First-principles data

Compound & Case & Method & Remark & Activation barrier from the separately adsorbed reactants [eV] \\
\hline
reaction Ru(dmpd)2* + H* → Ru(dmpd)* + Hdmpd* on Ru(0001) precovered with 5.0 H per nm² & 1.59 nm² cell, Hdmpd: 2,4-dimethyl-1,3-pentadiene, dmpd: 2,4-dimethylpentadienyl & r2SCAN+rVV10//rev-vdW-DF2 & the same calculation in rev-vdW-DF2 missed its lab check on clean surfaces' barriers; the search may have missed a lower arrangement of the layer; the barrier may be too low, as DFT didn't follow the whole path; DFT didn't follow the whole path & 0.88 \\